Computed values

[DFT-LDA] In5P2As3 (I-4m2) (remark: doubtful: it includes the strain energy of another functional's geometry): formation energy = -0.20 eV/atom
[DFT (r2SCAN)] Sn2SiSe4 (Cm): formation energy = -0.42 eV/atom
[DFT (PBEsol)] Nb3Si2 (P4/mbm, tetragonal): formation energy = -0.71 eV/atom
[DFT (r2SCAN)] Sr2Au2Al (Fdd2): formation energy = -0.71 eV/atom
[N12] NaRuO3 (C2/m, monoclinic): formation energy = -1.10 eV/atom
[DFT (PBEsol)] BaCaZn2Sn2 (Imm2, orthorhombic): formation energy = -0.50 eV/atom
[DFT (r2SCAN)] V3Au2 (I4/mmm): formation energy = -0.10 eV/atom
[DFT (PBEsol)] Zr2Co2Sn (Cmmm, orthorhombic): formation energy = -0.47 eV/atom
[TM] Rb2LiRhH6 (P-3m1) (remark: doubtful: it includes the strain energy of another functional's geometry): formation energy = -0.40 eV/atom
[SOGGA11] Mg6Zr3Sc5 (Amm2): formation energy = -0.05 eV/atom
[DFT (r2SCAN)] Ca3RhGa3Ge2 (P-62m, hexagonal): formation energy = -0.66 eV/atom
[rMS-RPBEl] Sr6TeSe2I6 (C2/m, monoclinic) (remark: doubtful: it includes the strain energy of another functional's geometry): formation energy = -1.83 eV/atom
[DFT (PBEsol)] SrY2Ni4Ga2 (C2/m, monoclinic): formation energy = -0.48 eV/atom
[optB86b-vdW] TaW6 (I4/mmm, tetragonal) (remark: doubtful: it includes the strain energy of another functional's geometry): formation energy = -0.06 eV/atom
[DFT (r2SCAN)] MgLu3Rh3Zn2 (Amm2, orthorhombic): formation energy = -0.73 eV/atom
[vdW-DF-C09] Y6TaO12 (R-3, rhombohedral) (remark: doubtful: it includes the strain energy of another functional's geometry): formation energy = -3.79 eV/atom
[DFT (r2SCAN)] TaRu2In (P4/mmm): formation energy = -0.41 eV/atom
[rev-vdW-DF2] Hf2TiSe6 (P-31m): formation energy = -1.27 eV/atom
[r²SCAN+D3(BJ)] La5Ag3 (P4/mmm, tetragonal): formation energy = -0.17 eV/atom
[PET-OMat-S (machine-learned potential)] MnPdNiGa (I-4m2): formation energy = -0.36 eV/atom
[SCAN] SrGa2S4 (I422): formation energy = -1.35 eV/atom
[hybrid DFT (HSE06)] Mn3CrAl4B4 (Cm, monoclinic): formation energy = 0.10 eV/atom
[PET-OMAD-S+D3(BJ) (machine-learned potential)] CsRb2Na15As6 (P31m): formation energy = -0.39 eV/atom
[DFT-LDA] CoCu3Sn6 (P2_1/c, monoclinic) (remark: doubtful: it includes the strain energy of another functional's geometry): formation energy = 0.00 eV/atom